V2PdC (space group R3m)
functional: PET-OMat-S (machine-learned potential)
ΔEf: -0.5 eV/atom